compound  space group  case  theory  remark  quadrupolar coupling constant C_Q of chlorine-35 [MHz]  spin-up minus spin-down electron count in the atom's Voronoi cell [electrons]
monoclinic zirconium(IV) oxide  -  O-site Cl complexed with Zr-site Ta (Cl_{O}–Ta_{Zr}), charge +1, spin 1/2, on the O site with 3 Zr at a mean 2.09 Å, about C1 symmetry, nucleus: Cl with 1 Ta at 2.37 Å, 2 Zr at 2.45 to 2.61 Å and 3 O at 2.63 to 2.71 Å, part of the defect, 2.37 Å from the atom with the most spin  PBEsol on HSE06 geometries  -  -14.0  0.026
beta-Ga2O3  C2/m  Cl on O's site next to Li on Ga's site, charge +1, spin 1, on the Ga site with 4 O at a mean 1.84 Å and the O site with 3 Ga at a mean 1.91 Å, about Cs symmetry, nucleus: Cl with 1 Li at 2.24 Å and 2 Ga at 2.35 Å, part of the defect, 3.01 Å from the atom with the most spin  r2SCAN on HSE06 geometries  -  15.3  0.026
α-Al2O3  R-3c  Cl on O's site next to F on O's site, charge -1, spin 1/2, about C1 symmetry, nucleus: Cl with 4 Al at 2.20 to 2.43 Å and 1 F at 2.37 Å, part of the defect, 2.43 Å from the atom with the most spin  DD-PBE0 on HSE06 geometries  this charge is never the stable one  15.4  0.022